{"compound": "tetragonal lanthanum lutetium indium nitride La5LuIn2N2", "space_group": "I4/mmm, no. 139", "method": "SevenNet-0 (machine-learned potential)", "remark": "without LO-TO splitting", "highest zone-center phonon frequency [cm⁻¹]": 429}
{"compound": "cubic perovskite CaNbO3", "space_group": "Pm-3m", "method": "PBEsol", "remark": "without LO-TO splitting", "highest zone-center phonon frequency [cm⁻¹]": 659}